Calculated properties

attack by OH⁻(aq) on the SiON model cluster Si(NH2)2(OH)-OSiH3 with rupture of the Si–O bond, plus 3 explicit H2O, etchant conc. 1 M, proceeding associatively
functional: PBE0-D3(BJ)/SMD//B3LYP-D4
remark: this method missed its lab check; the change with temperature is unreliable
decadic logarithm of the Eyring–Polanyi rate per bond in s⁻¹ at 80 °C with etchant at 1 mol dm⁻³: 3.4

amorphous TiO2 with 4.1 OH/nm², reaction [C2H5O]* + Ru(tmm)(CO)3 → [C2H5O]Ru(tmm)(CO)2* + CO (Ru(tmm)(CO)3 = tricarbonyl(trimethylenemethane)ruthenium) at a full inhibitor layer of ethanol (bound by EtOH + OH* → C2H5O* + H2O; 4.1 per nm²), 1.46 nm² of surface per supercell
functional: rev-vdW-DF2//r²SCAN+rVV10
remark: not checked against measurements; one patch of a glass that a learned potential made
adsorbed-product state energy with respect to the isolated reactants: 0.84 eV

amorphous Ta2O5 with 4.7 OH/nm², reaction Ru(tmm)(CO)3 → Ru(tmm)(CO)2* + CO (Ru(tmm)(CO)3 = tricarbonyl(trimethylenemethane)ruthenium), lateral cell area 1.27 nm², under 10 Pa of gas
functional: transition-state theory on r²SCAN+rVV10
remark: not checked against measurements; one patch of a glass that a learned potential made; the slab has a lower form
Arrhenius activation energy of the gaseous product's desorption step, 250 °C: 0.18 eV
log10 of the attempt frequency for desorption of the volatile product in s⁻¹ at 250 °C: 14.3
log10[k_des(product) (s⁻¹)] at 250 °C: 12.6

Ru(0001), with a quarter layer of O in hcp hollows (2×2), C atom (bonded to 3 H and C) of intact adsorbed EtCOOH, coverage 0.99 per nm²
functional: PBEsol ΔSCF on r²SCAN+rVV10 geometries
remark: not checked against measurements; the hole is probably overscreened in this small cell
C 1s core-level shift vs. C bonded to 3 H and C in gaseous propanoic acid (adsorbate-free surface work function added): -0.65 eV